Relaxed structures from a DFT study of the reaction O-SiMeCl2* + NH3 → O-SiMeCl(NH2)* + HCl (co-reactant's ligand exchange; following O-H* + SiMeCl3 → O-SiMeCl2* + HCl; the grafted Si is bonded to one O of the surface) on α-cristobalite SiO2(101) with 4.9 single silanols per nm²

They can include metastable forms, forms that only their symmetry keeps from distorting, and reference structures, such as a clean host or a free molecule. Many lattices were held, and may come from another functional. Learned potentials proposed many of the starting structures, and made any amorphous part.

A slab (1 C, 2 Cl, 18 H, 64 O and 33 Si atoms), relaxed in r2SCAN+rVV10 with the first 40 atoms held:
118
Lattice="12.8567 0 0 -2.0524 12.6918 0 0 0 22.5" pbc="T T F"
H 7.08 2.814 6
H 3.353 5.987 6
H -0.375 9.16 6
H 8.755 12.333 6
H 1.73 0.184 6.474
H 10.859 3.357 6.474
H 7.132 6.53 6.474
H 3.405 9.703 6.474
O 5.86 1.102 7.332
O 2.133 4.275 7.332
O 11.262 7.448 7.332
O 7.535 10.621 7.332
Si 6.589 2.542 7.355
Si 2.862 5.715 7.355
Si -0.866 8.888 7.355
Si 8.264 12.061 7.355
Si 2.254 0.295 7.843
O 9.267 0.518 7.774
Si 11.383 3.467 7.843
O 5.539 3.691 7.774
Si 7.656 6.64 7.843
O 1.812 6.864 7.774
Si 3.929 9.813 7.843
O 10.941 10.037 7.774
O 0 2.816 7.898
O 9.129 5.989 7.898
O 5.402 9.162 7.898
O 1.675 12.335 7.898
Si 5.232 0.017 8.345
O 2.383 1.84 8.29
Si 1.505 3.19 8.345
O 11.512 5.013 8.29
Si 10.634 6.363 8.345
O 7.785 8.186 8.29
Si 6.907 9.536 8.345
O 4.058 11.358 8.29
O 7.806 2.577 8.414
O 4.078 5.75 8.414
O 0.351 8.923 8.414
O 9.481 12.096 8.414
Si 10.775 11.238 8.85
Si 9.108 1.72 8.853
O 10.409 2.677 8.865
Si 5.379 4.893 8.854
O 6.681 5.848 8.865
Si 1.65 8.065 8.853
O 2.953 9.021 8.867
O -0.772 12.187 8.868
O 5.246 0.638 9.84
O 1.528 3.83 9.823
O 10.669 7.01 9.82
O 6.939 10.176 9.822
O 10.525 10.664 10.338
O 8.93 1.15 10.354
O 5.192 4.329 10.358
O 1.46 7.489 10.353
O 0.116 2.128 11.242
O 9.224 5.321 11.212
O 5.465 8.514 11.224
Si 4.608 0.401 11.304
Si 0.872 3.562 11.267
Si 9.995 6.745 11.256
Si 6.262 9.928 11.259
O 1.742 11.686 11.269
O -0.165 4.756 11.606
O 8.961 7.938 11.593
O 5.252 11.138 11.59
O 3.605 1.616 11.662
Si 9.411 1.354 11.889
Si 5.68 4.541 11.89
Si 1.928 7.683 11.892
Si 11.034 10.834 11.864
O -0.351 10.18 11.997
O 10.885 0.744 12.129
O 7.153 3.931 12.127
O 3.406 7.092 12.141
O 9.53 2.92 12.274
O 5.792 6.108 12.272
O 2.026 9.248 12.293
Si 1.165 10.612 12.327
O -1.665 12.389 12.274
O 5.769 0.391 12.428
Si 12.437 1.094 12.382
O 2.039 3.608 12.383
Si 8.701 4.3 12.366
O 11.153 6.762 12.387
Si 4.952 7.482 12.372
O 7.419 9.93 12.389
Si -0.391 5.887 12.746
Si 8.731 9.054 12.747
O 8.356 0.576 12.829
Si 3.362 2.767 12.781
O 4.638 3.76 12.848
O 0.884 6.882 12.837
O 10.009 10.044 12.834
Si 5.057 12.237 12.773
O -0.188 1.782 13.841
O 8.925 5.015 13.817
O 5.169 8.19 13.829
O 1.291 11.292 13.79
H 0.707 1.712 14.205
O 2.974 2.137 14.225
H 9.826 4.958 14.17
O -0.742 5.176 14.169
H 6.075 8.153 14.173
O 8.375 8.318 14.155
H 5.026 10.543 14.218
O 4.866 11.494 14.199
H -0.368 4.302 14.333
H 8.71 7.421 14.281
H 3.573 1.539 14.691
H 1.426 8.564 15.378
Si 1.2 10.989 15.376
H 3.007 9.359 15.491
C 1.972 9.392 15.842
Cl -0.776 11.042 15.896
Cl 2.131 12.562 16.312
H 1.963 9.248 16.924

A slab (1 C, 2 Cl, 18 H, 64 O and 33 Si atoms), relaxed in r2SCAN+rVV10 with the first 40 atoms held:
118
Lattice="12.8567 0 0 -2.0524 12.6918 0 0 0 22.5" pbc="T T F"
H 7.08 2.814 6
H 3.353 5.987 6
H -0.375 9.16 6
H 8.755 12.333 6
H 1.73 0.184 6.474
H 10.859 3.357 6.474
H 7.132 6.53 6.474
H 3.405 9.703 6.474
O 5.86 1.102 7.332
O 2.133 4.275 7.332
O 11.262 7.448 7.332
O 7.535 10.621 7.332
Si 6.589 2.542 7.355
Si 2.862 5.715 7.355
Si -0.866 8.888 7.355
Si 8.264 12.061 7.355
Si 2.254 0.295 7.843
O 9.267 0.518 7.774
Si 11.383 3.467 7.843
O 5.539 3.691 7.774
Si 7.656 6.64 7.843
O 1.812 6.864 7.774
Si 3.929 9.813 7.843
O 10.941 10.037 7.774
O 0 2.816 7.898
O 9.129 5.989 7.898
O 5.402 9.162 7.898
O 1.675 12.335 7.898
Si 5.232 0.017 8.345
O 2.383 1.84 8.29
Si 1.505 3.19 8.345
O 11.512 5.013 8.29
Si 10.634 6.363 8.345
O 7.785 8.186 8.29
Si 6.907 9.536 8.345
O 4.058 11.358 8.29
O 7.806 2.577 8.414
O 4.078 5.75 8.414
O 0.351 8.923 8.414
O 9.481 12.096 8.414
Si 10.774 11.238 8.847
Si 9.109 1.72 8.855
O 10.41 2.678 8.865
Si 5.379 4.893 8.854
O 6.682 5.847 8.866
Si 1.65 8.064 8.853
O 2.952 9.021 8.866
O -0.773 12.187 8.869
O 5.247 0.637 9.84
O 1.525 3.832 9.822
O 10.675 7.011 9.819
O 6.934 10.176 9.823
O 10.517 10.66 10.333
O 8.944 1.154 10.359
O 5.19 4.331 10.359
O 1.455 7.485 10.35
O 0.125 2.123 11.246
O 9.228 5.319 11.203
O 5.474 8.508 11.226
Si 4.611 0.397 11.304
Si 0.87 3.563 11.266
Si 9.999 6.743 11.252
Si 6.267 9.923 11.266
O 1.737 11.687 11.269
O -0.171 4.749 11.613
O 8.964 7.934 11.585
O 5.256 11.13 11.61
O 3.61 1.615 11.664
Si 9.416 1.361 11.898
Si 5.681 4.544 11.89
Si 1.929 7.681 11.888
Si 11.034 10.825 11.854
O -0.353 10.171 11.986
O 7.154 3.932 12.122
O 3.407 7.084 12.122
O 10.891 0.754 12.157
O 9.532 2.927 12.283
O 5.793 6.108 12.278
O 2.03 9.248 12.277
Si 1.164 10.605 12.32
O -1.666 12.378 12.273
O 5.771 0.379 12.428
Si 12.448 1.091 12.388
O 2.04 3.611 12.378
Si 8.701 4.306 12.362
O 11.154 6.762 12.385
Si 4.948 7.481 12.372
O 7.432 9.922 12.389
Si -0.391 5.888 12.747
Si 8.739 9.043 12.746
O 8.356 0.587 12.833
Si 3.364 2.77 12.775
O 0.886 6.878 12.83
O 10.018 10.036 12.838
Si 5.066 12.236 12.787
O 4.642 3.757 12.851
O 8.92 5.036 13.808
O 5.133 8.191 13.828
O 1.264 11.286 13.786
O -0.145 1.763 13.851
H 0.783 1.8 14.132
O 2.956 2.142 14.217
H 9.818 4.978 14.166
O -0.75 5.186 14.173
H 8.679 7.374 14.236
H 6.032 8.199 14.186
O 8.414 8.301 14.158
O 4.926 11.527 14.23
H 4.789 10.572 14.258
H -0.359 4.323 14.356
H 3.557 1.558 14.699
H -1.264 10.266 15.304
Si 1.044 11.052 15.371
H -1.185 12.022 15.523
C -0.734 11.071 15.822
Cl 1.943 9.302 15.905
Cl 2.039 12.582 16.316
H -0.873 10.942 16.897

A slab (1 C, 2 Cl, 18 H, 64 O and 33 Si atoms), relaxed in r2SCAN+rVV10 with the first 40 atoms held:
118
Lattice="12.8567 0 0 -2.0524 12.6918 0 0 0 22.5" pbc="T T F"
H 7.08 2.814 6
H 3.353 5.987 6
H -0.375 9.16 6
H 8.755 12.333 6
H 1.73 0.184 6.474
H 10.859 3.357 6.474
H 7.132 6.53 6.474
H 3.405 9.703 6.474
O 5.86 1.102 7.332
O 2.133 4.275 7.332
O 11.262 7.448 7.332
O 7.535 10.621 7.332
Si 6.589 2.542 7.355
Si 2.862 5.715 7.355
Si -0.866 8.888 7.355
Si 8.264 12.061 7.355
Si 2.254 0.295 7.843
O 9.267 0.518 7.774
Si 11.383 3.467 7.843
O 5.539 3.691 7.774
Si 7.656 6.64 7.843
O 1.812 6.864 7.774
Si 3.929 9.813 7.843
O 10.941 10.037 7.774
O 0 2.816 7.898
O 9.129 5.989 7.898
O 5.402 9.162 7.898
O 1.675 12.335 7.898
Si 5.232 0.017 8.345
O 2.383 1.84 8.29
Si 1.505 3.19 8.345
O 11.512 5.013 8.29
Si 10.634 6.363 8.345
O 7.785 8.186 8.29
Si 6.907 9.536 8.345
O 4.058 11.358 8.29
O 7.806 2.577 8.414
O 4.078 5.75 8.414
O 0.351 8.923 8.414
O 9.481 12.096 8.414
Si 1.647 8.064 8.85
Si 10.777 11.239 8.845
Si 9.107 1.719 8.853
O 10.409 2.675 8.865
Si 5.378 4.894 8.856
O 6.682 5.847 8.866
O 2.953 9.018 8.869
O -0.771 12.189 8.868
O 5.261 0.642 9.838
O 1.545 3.83 9.822
O 10.653 7.003 9.826
O 6.958 10.154 9.832
O 8.929 1.136 10.349
O 1.417 7.489 10.342
O 10.543 10.662 10.332
O 5.182 4.34 10.362
O 0.127 2.118 11.216
O 1.819 11.633 11.25
Si 4.638 0.372 11.301
Si 0.892 3.545 11.264
O 9.255 5.315 11.261
Si 10.02 6.742 11.286
O 5.506 8.488 11.264
Si 6.321 9.888 11.284
O -0.142 4.731 11.618
O 5.303 11.099 11.614
O 3.609 1.554 11.686
O 8.997 7.933 11.655
Si 11.085 10.841 11.843
Si 9.438 1.337 11.876
Si 5.689 4.52 11.892
Si 1.946 7.637 11.862
O 3.423 7.013 11.999
O -0.303 10.173 11.961
O 10.913 0.715 12.093
O 7.163 3.895 12.078
O -1.603 12.398 12.245
O 9.548 2.898 12.264
O 5.788 6.072 12.335
O 2.068 9.196 12.299
Si 1.219 10.566 12.3
O 5.806 0.367 12.423
Si 12.461 1.08 12.354
O 2.057 3.56 12.384
Si 8.702 4.271 12.378
O 11.207 6.755 12.384
Si 4.938 7.444 12.372
O 7.469 9.889 12.417
O 8.398 0.55 12.835
Si 3.38 2.726 12.786
O 4.664 3.704 12.843
Si -0.358 5.863 12.758
O 0.931 6.844 12.842
Si 8.814 9.068 12.807
O 10.072 10.083 12.836
Si 5.099 12.217 12.76
O -0.186 1.768 13.817
O 1.339 11.26 13.763
O 8.832 4.921 13.858
O 5.08 8.082 13.858
H 5.034 9.04 13.972
O 4.919 11.376 14.144
H 0.691 1.663 14.212
O 3.01 2.109 14.244
H 9.724 5.067 14.2
O -0.696 5.16 14.185
H -0.391 4.253 14.312
O 8.717 8.432 14.287
H 8.069 7.737 14.435
H 3.657 1.579 14.722
H 4.517 11.812 14.903
Si 1.194 11.057 15.353
H 0.951 8.646 15.471
H 2.655 9.12 15.577
C 1.643 9.371 15.91
Cl -0.692 11.583 15.906
Cl 2.475 12.458 16.2
H 1.596 9.28 16.997

A slab (1 C, 2 Cl, 18 H, 64 O and 33 Si atoms), relaxed in r2SCAN+rVV10 with the first 40 atoms held:
118
Lattice="12.8567 0 0 -2.0524 12.6918 0 0 0 22.5" pbc="T T F"
H 7.08 2.814 6
H 3.353 5.987 6
H -0.375 9.16 6
H 8.755 12.333 6
H 1.73 0.184 6.474
H 10.859 3.357 6.474
H 7.132 6.53 6.474
H 3.405 9.703 6.474
O 5.86 1.102 7.332
O 2.133 4.275 7.332
O 11.262 7.448 7.332
O 7.535 10.621 7.332
Si 6.589 2.542 7.355
Si 2.862 5.715 7.355
Si -0.866 8.888 7.355
Si 8.264 12.061 7.355
Si 2.254 0.294 7.843
O 9.266 0.518 7.774
Si 11.383 3.467 7.843
O 5.539 3.691 7.774
Si 7.656 6.64 7.843
O 1.812 6.864 7.774
Si 3.929 9.813 7.843
O 10.942 10.037 7.774
O 0 2.816 7.898
O 9.129 5.989 7.898
O 5.402 9.162 7.898
O 1.675 12.335 7.898
Si 5.232 0.017 8.345
O 2.383 1.84 8.29
Si 1.505 3.19 8.345
O 11.512 5.013 8.29
Si 10.634 6.363 8.345
O 7.785 8.186 8.29
Si 6.907 9.536 8.345
O 4.058 11.358 8.29
O 7.806 2.577 8.414
O 4.078 5.75 8.414
O 0.351 8.923 8.414
O 9.48 12.096 8.414
Si 10.775 11.238 8.85
Si 9.108 1.719 8.854
O 10.409 2.677 8.865
Si 5.379 4.893 8.854
O 6.681 5.849 8.866
Si 1.651 8.065 8.853
O 2.953 9.022 8.867
O -0.773 12.187 8.868
O 5.246 0.639 9.839
O 1.526 3.832 9.822
O 10.664 7.011 9.821
O 6.94 10.18 9.82
O 10.529 10.662 10.337
O 8.929 1.145 10.352
O 5.192 4.328 10.358
O 1.465 7.49 10.355
O 0.108 2.14 11.247
O 9.221 5.329 11.222
O 5.469 8.518 11.224
Si 4.607 0.407 11.303
Si 0.869 3.571 11.268
Si 9.994 6.752 11.26
Si 6.261 9.934 11.256
O 1.739 11.694 11.273
O -0.162 4.769 11.607
O 8.964 7.947 11.6
O 5.25 11.144 11.585
O 3.604 1.624 11.659
Si 9.411 1.353 11.886
Si 5.681 4.542 11.889
Si 1.934 7.691 11.892
Si 11.038 10.84 11.862
O -0.349 10.185 12.007
O 10.885 0.742 12.13
O 7.152 3.93 12.129
O 3.412 7.1 12.148
O 9.531 2.92 12.263
O 5.795 6.11 12.267
O 2.031 9.256 12.29
Si 1.168 10.617 12.331
O -1.659 12.397 12.262
O 5.767 0.397 12.428
Si 12.436 1.098 12.382
O 2.037 3.615 12.383
Si 8.701 4.298 12.369
O 11.155 6.772 12.389
Si 4.96 7.486 12.372
O 7.418 9.941 12.388
Si -0.388 5.899 12.747
Si 8.73 9.069 12.748
O 8.355 0.578 12.829
Si 3.36 2.773 12.779
O 4.636 3.765 12.849
O 0.888 6.893 12.839
O 10.009 10.057 12.835
Si 5.055 12.24 12.77
O -0.19 1.774 13.846
O 8.927 4.998 13.825
O 5.186 8.191 13.829
O 1.3 11.294 13.796
H 0.707 1.707 14.205
O 2.972 2.142 14.222
H 9.83 4.943 14.173
O -0.741 5.193 14.172
H 6.095 8.154 14.166
O 8.366 8.345 14.161
H 5.044 10.547 14.215
O 4.858 11.493 14.192
H 8.734 7.467 14.318
H -0.339 4.336 14.358
H 3.575 1.551 14.692
H 1.491 8.591 15.409
Si 1.228 11.01 15.385
H 3.058 9.41 15.537
C 2.018 9.43 15.874
Cl -0.743 11.054 15.924
Cl 2.156 12.599 16.299
H 1.995 9.295 16.957

A slab (1 C, 2 Cl, 18 H, 64 O and 33 Si atoms), relaxed in r2SCAN+rVV10 with the first 40 atoms held:
118
Lattice="12.8567 0 0 -2.0524 12.6918 0 0 0 25" pbc="T T F"
H 7.08 2.814 6
H 3.353 5.987 6
H -0.375 9.16 6
H 8.755 12.333 6
H 1.73 0.184 6.474
H 10.859 3.357 6.474
H 7.132 6.53 6.474
H 3.405 9.703 6.474
O 5.86 1.102 7.332
O 2.133 4.275 7.332
O 11.262 7.448 7.332
O 7.535 10.621 7.332
Si 6.589 2.542 7.355
Si 2.862 5.715 7.355
Si -0.866 8.888 7.355
Si 8.264 12.061 7.355
Si 2.254 0.295 7.843
O 9.267 0.518 7.774
Si 11.383 3.467 7.843
O 5.539 3.691 7.774
Si 7.656 6.64 7.843
O 1.812 6.864 7.774
Si 3.929 9.813 7.843
O 10.941 10.037 7.774
O 0 2.816 7.898
O 9.129 5.989 7.898
O 5.402 9.162 7.898
O 1.675 12.335 7.898
Si 5.232 0.017 8.345
O 2.383 1.84 8.29
Si 1.505 3.19 8.345
O 11.512 5.013 8.29
Si 10.634 6.363 8.345
O 7.785 8.186 8.29
Si 6.907 9.536 8.345
O 4.058 11.358 8.29
O 7.806 2.577 8.414
O 4.078 5.75 8.414
O 0.351 8.923 8.414
O 9.481 12.096 8.414
Si 1.647 8.065 8.849
Si 10.777 11.239 8.845
Si 9.107 1.719 8.853
O 10.409 2.675 8.865
Si 5.378 4.894 8.855
O 6.682 5.847 8.866
O 2.954 9.018 8.869
O -0.771 12.188 8.868
O 5.259 0.641 9.839
O 1.544 3.829 9.823
O 10.653 7.004 9.826
O 6.958 10.153 9.832
O 1.415 7.49 10.341
O 10.542 10.663 10.332
O 8.93 1.137 10.351
O 5.18 4.339 10.361
O 0.124 2.118 11.217
O 1.813 11.633 11.249
Si 4.635 0.371 11.301
Si 0.889 3.544 11.264
O 9.255 5.313 11.259
Si 10.017 6.742 11.285
O 5.502 8.487 11.262
Si 6.319 9.887 11.284
O -0.143 4.733 11.616
O 5.302 11.1 11.612
O 3.606 1.553 11.685
O 8.993 7.932 11.655
Si 11.082 10.841 11.843
Si 9.436 1.338 11.878
Si 5.686 4.52 11.891
Si 1.943 7.638 11.862
O 3.419 7.013 11.998
O -0.307 10.172 11.963
O 10.909 0.716 12.1
O 7.161 3.897 12.077
O -1.607 12.397 12.247
O 9.545 2.898 12.269
O 5.784 6.072 12.334
O 2.065 9.198 12.299
Si 1.214 10.567 12.301
O 5.801 0.364 12.425
Si 12.458 1.08 12.357
O 2.053 3.56 12.384
Si 8.699 4.272 12.377
O 11.204 6.756 12.383
Si 4.934 7.444 12.371
O 7.465 9.886 12.42
O 8.393 0.551 12.834
Si 3.377 2.725 12.785
O 4.66 3.704 12.841
Si -0.36 5.863 12.757
O 0.928 6.846 12.841
Si 8.811 9.066 12.807
O 10.068 10.082 12.835
Si 5.096 12.215 12.759
O -0.186 1.769 13.819
O 1.334 11.262 13.764
O 8.827 4.927 13.856
O 5.074 8.083 13.857
H 5.032 9.042 13.97
O 4.917 11.374 14.143
H 0.692 1.663 14.213
O 3.009 2.109 14.244
H 9.717 5.074 14.2
O -0.698 5.159 14.182
H -0.396 4.251 14.308
O 8.716 8.431 14.288
H 8.066 7.736 14.437
H 3.659 1.58 14.721
H 4.499 11.805 14.896
Si 1.192 11.059 15.354
H 0.948 8.648 15.462
H 2.65 9.122 15.579
C 1.637 9.371 15.909
Cl -0.689 11.594 15.915
Cl 2.481 12.456 16.196
H 1.584 9.275 16.994

A slab (1 C, 2 Cl, 21 H, 1 N, 64 O and 33 Si atoms), relaxed in r2SCAN+rVV10 with the first 40 atoms held:
122
Lattice="12.8567 0 0 -2.0524 12.6918 0 0 0 25" pbc="T T F"
H 7.08 2.814 6
H 3.353 5.987 6
H -0.375 9.16 6
H 8.755 12.333 6
H 1.73 0.184 6.474
H 10.859 3.357 6.474
H 7.132 6.53 6.474
H 3.405 9.703 6.474
O 5.86 1.102 7.332
O 2.133 4.275 7.332
O 11.262 7.448 7.332
O 7.535 10.621 7.332
Si 6.589 2.542 7.355
Si 2.862 5.715 7.355
Si -0.866 8.888 7.355
Si 8.264 12.061 7.355
Si 2.254 0.295 7.843
O 9.267 0.518 7.774
Si 11.383 3.467 7.843
O 5.539 3.691 7.774
Si 7.656 6.64 7.843
O 1.812 6.864 7.774
Si 3.929 9.813 7.843
O 10.941 10.037 7.774
O 0 2.816 7.898
O 9.129 5.989 7.898
O 5.402 9.162 7.898
O 1.675 12.335 7.898
Si 5.232 0.017 8.345
O 2.383 1.84 8.29
Si 1.505 3.19 8.345
O 11.512 5.013 8.29
Si 10.634 6.363 8.345
O 7.785 8.186 8.29
Si 6.907 9.536 8.345
O 4.058 11.358 8.29
O 7.806 2.577 8.414
O 4.078 5.75 8.414
O 0.351 8.923 8.414
O 9.481 12.096 8.414
Si 9.105 1.721 8.848
Si 5.381 4.892 8.848
Si 1.649 8.066 8.848
O 10.41 2.672 8.866
O 6.68 5.853 8.864
O 2.954 9.02 8.869
Si 10.776 11.237 8.85
O -0.773 12.187 8.869
O 5.234 0.647 9.833
O 1.557 3.802 9.838
O 10.693 7.011 9.819
O 6.914 10.176 9.831
O 8.892 1.15 10.342
O 5.214 4.299 10.337
O 1.446 7.484 10.345
O 10.54 10.647 10.336
O 9.291 5.283 11.194
Si 4.63 0.398 11.31
O 0.15 2.112 11.272
Si 0.939 3.526 11.301
Si 10.046 6.713 11.26
O 5.516 8.497 11.272
Si 6.307 9.909 11.301
O 1.826 11.649 11.294
O -0.096 4.726 11.634
O 9.001 7.888 11.617
O 3.599 1.571 11.709
O 5.294 11.094 11.718
Si 9.455 1.333 11.849
Si 5.733 4.507 11.857
Si 1.961 7.645 11.867
Si 11.083 10.801 11.851
O 10.915 0.668 11.98
O -0.294 10.159 11.958
O 7.211 3.891 12.073
O 3.438 7.029 12.06
O 5.857 6.077 12.223
O 9.604 2.89 12.258
Si 8.754 4.261 12.339
O 2.072 9.201 12.312
Si 1.215 10.579 12.337
O -1.633 12.352 12.274
O 5.838 0.435 12.383
Si 12.443 1.043 12.353
O 2.091 3.553 12.43
O 11.21 6.728 12.385
Si 4.977 7.419 12.357
O 7.5 9.905 12.39
O 8.43 0.576 12.841
Si 3.439 2.736 12.841
O 4.695 3.753 12.82
Si -0.336 5.858 12.762
O 0.939 6.859 12.849
Si 8.797 9.016 12.762
O 10.088 9.992 12.839
Si 5.1 12.284 12.792
O -0.265 1.715 13.825
O 8.955 4.976 13.795
O 1.323 11.224 13.808
O 5.072 8.038 13.861
H 9.848 4.916 14.163
O -0.685 5.164 14.193
H 5.96 8.217 14.198
O 8.468 8.297 14.184
O 3.386 2.177 14.342
H 8.705 7.364 14.262
O 4.87 11.598 14.255
H -0.288 4.302 14.37
H 0.162 1.156 14.495
H 2.79 1.468 14.635
H 2.58 8.909 14.637
H 3.612 10.166 14.792
H 4.551 12.181 14.957
N 2.804 9.706 15.231
Si 1.263 10.975 15.422
H -0.753 9.618 15.611
Cl -0.401 12.539 15.647
H 3.121 9.339 16.125
H 0.626 8.681 16.23
C 0.175 9.676 16.188
Cl 2.54 12.153 16.588
H -0.106 9.98 17.199

A slab (1 C, 2 Cl, 21 H, 1 N, 64 O and 33 Si atoms), relaxed in r2SCAN+rVV10 with the first 40 atoms held:
122
Lattice="12.8567 0 0 -2.0524 12.6918 0 0 0 25" pbc="T T F"
H 7.08 2.814 6
H 3.353 5.987 6
H -0.375 9.16 6
H 8.755 12.333 6
H 1.73 0.184 6.474
H 10.859 3.357 6.474
H 7.132 6.53 6.474
H 3.405 9.703 6.474
O 5.86 1.102 7.332
O 2.133 4.275 7.332
O 11.262 7.448 7.332
O 7.535 10.621 7.332
Si 6.589 2.542 7.355
Si 2.862 5.715 7.355
Si -0.866 8.888 7.355
Si 8.264 12.061 7.355
Si 2.254 0.295 7.843
O 9.267 0.518 7.774
Si 11.383 3.467 7.843
O 5.539 3.691 7.774
Si 7.656 6.64 7.843
O 1.812 6.864 7.774
Si 3.929 9.813 7.843
O 10.941 10.037 7.774
O 0 2.816 7.898
O 9.129 5.989 7.898
O 5.402 9.162 7.898
O 1.675 12.335 7.898
Si 5.232 0.017 8.345
O 2.383 1.84 8.29
Si 1.505 3.19 8.345
O 11.512 5.013 8.29
Si 10.634 6.363 8.345
O 7.785 8.186 8.29
Si 6.907 9.536 8.345
O 4.058 11.358 8.29
O 7.806 2.577 8.414
O 4.078 5.75 8.414
O 0.351 8.923 8.414
O 9.481 12.096 8.414
Si 1.649 8.064 8.847
Si 10.774 11.238 8.846
Si 9.11 1.721 8.853
O 10.41 2.679 8.863
Si 5.379 4.891 8.856
O 6.681 5.849 8.864
O 2.952 9.021 8.87
O -0.77 12.183 8.87
O 5.229 0.638 9.833
O 1.553 3.831 9.822
O 10.695 7.013 9.817
O 6.904 10.164 9.838
O 1.438 7.475 10.337
O 10.51 10.66 10.33
O 8.958 1.153 10.357
O 5.199 4.316 10.354
O 0.218 2.068 11.226
O 9.27 5.294 11.181
Si 4.652 0.407 11.321
Si 0.932 3.522 11.274
Si 10.039 6.715 11.253
O 5.533 8.49 11.315
Si 6.314 9.909 11.321
O 1.843 11.657 11.355
O -0.146 4.678 11.626
O 9.005 7.897 11.609
O 3.615 1.582 11.696
O 5.307 11.094 11.748
Si 11.082 10.796 11.832
Si 9.487 1.357 11.878
Si 5.717 4.504 11.881
Si 1.959 7.618 11.858
O -0.298 10.136 11.881
O 3.437 7.008 12.031
O 10.963 0.74 12.093
O 7.198 3.892 12.071
O 9.601 2.921 12.274
Si 8.735 4.281 12.337
O 5.837 6.067 12.278
O 2.062 9.175 12.304
Si 1.2 10.539 12.311
O -1.603 12.336 12.285
O 5.872 0.461 12.367
Si 12.517 1.056 12.371
O 2.09 3.586 12.394
O 11.205 6.717 12.378
Si 4.958 7.417 12.387
O 7.523 9.912 12.397
Si -0.352 5.826 12.746
O 8.46 0.579 12.841
Si 3.407 2.739 12.825
O 0.937 6.808 12.82
Si 8.813 9.014 12.767
O 10.112 9.985 12.841
Si 5.119 12.296 12.818
O 4.694 3.72 12.851
O -0.108 1.743 13.83
O 8.925 5.024 13.782
O 1.199 11.122 13.834
O 4.99 8.037 13.89
H 0.793 1.696 14.186
H 9.807 4.946 14.172
O -0.694 5.15 14.188
H 8.664 7.328 14.217
H 5.853 8.274 14.25
O 8.525 8.285 14.189
O 3.043 2.122 14.269
O 4.867 11.683 14.299
H -0.335 4.269 14.351
H 3.756 1.743 14.835
H 4.56 12.395 14.917
H 1.159 8.153 15.021
H -0.51 8.736 15.019
H 3.427 10.51 15.331
Si 1.027 10.584 15.337
C 0.467 8.849 15.503
Cl 5.356 0.966 16.024
N 2.699 10.789 16.004
H 2.888 11.873 16.134
Cl -0.122 11.848 16.42
H 0.351 8.565 16.552
H 2.876 10.322 16.891

A slab (1 C, 2 Cl, 21 H, 1 N, 64 O and 33 Si atoms), relaxed in r2SCAN+rVV10 with the first 40 atoms held:
122
Lattice="12.8567 0 0 -2.0524 12.6918 0 0 0 25" pbc="T T F"
H 7.08 2.814 6
H 3.353 5.987 6
H -0.375 9.16 6
H 8.755 12.333 6
H 1.73 0.184 6.474
H 10.859 3.357 6.474
H 7.132 6.53 6.474
H 3.405 9.703 6.474
O 5.86 1.102 7.332
O 2.133 4.275 7.332
O 11.262 7.448 7.332
O 7.535 10.621 7.332
Si 6.589 2.542 7.355
Si 2.862 5.715 7.355
Si -0.866 8.888 7.355
Si 8.264 12.061 7.355
Si 2.254 0.295 7.843
O 9.267 0.518 7.774
Si 11.383 3.467 7.843
O 5.539 3.691 7.774
Si 7.656 6.64 7.843
O 1.812 6.864 7.774
Si 3.929 9.813 7.843
O 10.941 10.037 7.774
O 0 2.816 7.898
O 9.129 5.989 7.898
O 5.402 9.162 7.898
O 1.675 12.335 7.898
Si 5.232 0.017 8.345
O 2.383 1.84 8.29
Si 1.505 3.19 8.345
O 11.512 5.013 8.29
Si 10.634 6.363 8.345
O 7.785 8.186 8.29
Si 6.907 9.536 8.345
O 4.058 11.358 8.29
O 7.806 2.577 8.414
O 4.078 5.75 8.414
O 0.351 8.923 8.414
O 9.481 12.096 8.414
Si 1.65 8.066 8.843
Si 10.776 11.238 8.849
Si 9.11 1.721 8.854
O 10.41 2.679 8.863
Si 5.378 4.891 8.857
O 6.68 5.85 8.864
O 2.953 9.021 8.871
O -0.77 12.183 8.87
O 5.208 0.626 9.834
O 1.563 3.84 9.817
O 10.697 7.015 9.816
O 6.896 10.163 9.839
O 1.438 7.479 10.334
O 10.53 10.66 10.338
O 8.96 1.155 10.359
O 5.194 4.327 10.359
O 0.251 2.059 11.209
O 9.259 5.3 11.173
Si 4.663 0.428 11.338
Si 0.944 3.521 11.268
Si 10.038 6.715 11.251
O 5.526 8.509 11.345
Si 6.315 9.927 11.327
O 1.873 11.671 11.454
O -0.155 4.662 11.61
O 9.01 7.903 11.608
O 3.624 1.604 11.697
Si 11.096 10.799 11.845
O 5.312 11.113 11.755
Si 9.504 1.365 11.876
Si 5.713 4.508 11.886
Si 1.956 7.609 11.854
O -0.279 10.15 11.911
O 3.436 7.004 12.034
O 10.984 0.759 12.076
O 7.195 3.895 12.061
O 5.922 0.529 12.329
O 9.603 2.931 12.267
Si 8.731 4.285 12.331
O 5.843 6.075 12.286
O 2.069 9.159 12.329
O -1.596 12.339 12.297
Si 12.537 1.066 12.365
O 2.093 3.604 12.394
O 11.205 6.705 12.376
Si 4.954 7.414 12.389
O 7.531 9.927 12.392
Si 1.212 10.534 12.375
Si -0.357 5.804 12.735
Si 3.405 2.75 12.838
O 0.937 6.783 12.802
Si 8.815 9.021 12.763
O 10.119 9.982 12.845
Si 5.131 12.334 12.813
O 8.5 0.574 12.851
O 4.687 3.741 12.861
O -0.092 1.774 13.814
O 8.918 5.034 13.772
O 4.977 8.027 13.911
O 1.218 11.027 13.931
H 0.808 1.727 14.176
H 9.781 4.912 14.191
O -0.684 5.127 14.178
H 8.685 7.34 14.223
O 8.494 8.287 14.179
O 3.038 2.121 14.271
H -0.338 4.238 14.329
H 5.859 8.2 14.267
O 4.827 11.754 14.294
H 3.761 1.694 14.809
H 0.972 7.913 14.787
H 4.385 12.491 14.881
H 3.763 10.729 14.953
H 3.501 9.111 15.14
H -0.508 8.759 15.247
Si 1.372 10.284 15.352
C 0.557 8.649 15.478
N 3.188 10.02 15.507
Cl 5.333 0.886 15.84
H 0.633 8.259 16.497
H 3.51 10.102 16.471
Cl 0.794 11.444 16.889
